Computed values

The point defect Br<sub>Se</sub> (site 2 of 2) in SnSSe [R3m] (substituted fraction x = 1/8) was studied in DFT-r2SCAN, where its lattice constant a equals 7.586 Å, its lattice constant c equals 18.55 Å, its mean distance from the doped site to its 3 nearest neighbours equals 2.925 Å and its change in volume per atom equals 0.681 %. Within DFT-r2SCAN, MAX-phase V<sub>2</sub>CGe (11-20) (5.9 Å slab) is found to have a work function of 4.18 eV. The neutral point defect V<sub>Pt</sub> (11-fold site) in SnPt<sub>5</sub>P [P4/mmm] (28-atom supercell, elemental reference states) was studied in PET-MAD-S 1.6 (machine-learned potential), where its formation energy equals 0.65 eV. Within DFT-PBEsol, CuCa<sub>2</sub>F<sub>8</sub> (100) [C2/m] (13.3 Å slab) is found to have a net magnetic moment of 0.09 μB/atom. Within DFT-PBEsol, Bi<sub>4</sub>ZnMgSr<sub>2</sub> (100) [I-4m2] (6.8 Å slab) is found to have a work function of 3.91 eV. Within DFT-r2SCAN, a neutral Ti vacancy (site 1 of 2) in Ti3NbRu3Co [Amm2] (32-atom cell, from the pure elements) is found to have a formation energy of 3.41 eV. Within DFT-PBEsol, hexagonal HoH<sub>3</sub>O<sub>3</sub> is found to have a lattice constant a of 6.234 Å, a lattice constant c of 3.481 Å, a density of 6.121 g/cm³, a mean distance to the nearest neighbour of 1.179 Å and a shortest distance between two atoms of 0.976 Å. When it is measured, a = 6.24, c = 3.53 Å (hexagonal) and the density is 6.02 g/cm³. ZnSc<sub>2</sub>O<sub>4</sub> [R3m] was studied in DFT-HSE06, where its theoretical widest gap near the Fermi level equals 5.249 eV and its theoretical gap between filled and empty levels equals 5.249 eV. WYN<sub>3</sub> (001) [C2/c] (11.6 Å slab) was studied in DFT-HSE06, where its electron affinity equals 3.60 eV. The point defect Co<sub>Mn</sub> in RhIrMnTa [I-4m2] (substituted fraction x = 1/8) was studied in OFR2, where its density of states within about 0.4 eV of the Fermi level equals 0.776 states/eV per atom, its spin polarisation near the Fermi level equals -0.21 %, its net spin moment of the cell equals 0.897 μB and its largest spin moment on one atom equals 3.410 μB. SrRhCoAs2 [I-4m2] was studied in TM (remark: doubtful: it includes the strain energy of another functional's geometry), where its formation energy equals -0.69 eV/atom. Within DFT-PBEsol, a (110) film of ThSb (~11 Å thick, outermost Th replaced by Ce) is found to have a mean distance to the nearest neighbour of 3.236 Å, a height between the outermost atoms of 8.304 Å and a distance from a replaced site to the nearest atom of the rest of the film of 3.179 Å. Y5PtS4 [I4/mmm] was studied in r²SCAN-L, where its density of states within about 0.2 eV of the Fermi level equals 0.508 states/eV per atom. Within DFT-PBEsol, SnAuMg<sub>2</sub> (110) [P4/mmm] (11.5 Å slab) (remark: doubtful) is found to have a density of states within about 0.2 eV of the Fermi level of 0.413 states/eV per atom. Within DFT-HSE06, ZnNbTi<sub>2</sub> (100) [I4/mmm] (5.9 Å slab) is found to have a density of states within about 0.2 eV of the Fermi level of 0.666 states/eV per atom. The point defect Te<sub>Cl</sub> in NbCs<sub>2</sub>ClI<sub>5</sub> [I4mm] (substituted fraction x = 1/4) was studied in DFT-HSE06, where its density of states within about 0.4 eV of the Fermi level equals 0.287 states/eV per atom. Within DFT-HSE06, the neutral point defect N<sub>i</sub> in Cu<sub>4</sub>PdSb [F-43m] (cell size N<sub>atoms</sub> = 24) is found to have a density of states within about 0.4 eV of the Fermi level of 0.237 states/eV per atom. Within vdW-DF3-opt2, Mo<sub>2</sub>WNb (100) [Immm] (9.5 Å slab) is found to have a work function of 4.32 eV. Within SCAN+rVV10, the point defect Zn<sub>Tl</sub> in Fe<sub>3</sub>Tl<sub>2</sub>S<sub>4</sub> [Ibam] (dopant: Zn, 25%) (remark: doubtful) is found to have a density of states within about 0.4 eV of the Fermi level of 0.412 states/eV per atom, a spin polarisation near the Fermi level of -30.62 %, a net spin moment of the cell of 5.02 μB and a largest spin moment on one atom of 2.498 μB. The point defect Hf<sub>Ta</sub> in Al<sub>2</sub>Ru<sub>3</sub>Ta [P4/mmm] (substituted fraction x = 1/4) was studied in HSE12s, where its density of states within about 0.4 eV of the Fermi level equals 0.257 states/eV per atom. Within MACE-MPA-0 (machine-learned potential), the neutral point defect V<sub>Mg</sub> in Al<sub>2</sub>HfMg [P4/mmm] (32-atom supercell, elemental reference states) is found to have a formation energy of 1.27 eV. The (11-20) surface of BaIrAlO6 [P312] (7.6 Å film) was studied in DFT-PBEsol, where its work function equals 5.74 eV. BiSc<sub>5</sub>Te<sub>4</sub> (010) [Immm] (11.7 Å slab) was studied in DFT (LDA), where its work function equals 3.91 eV. FeV<sub>11</sub> (001) [Immm] (6.2 Å slab) was studied in r²SCAN+rVV10, where its density of states within about 0.2 eV of the Fermi level equals 1.430 states/eV per atom.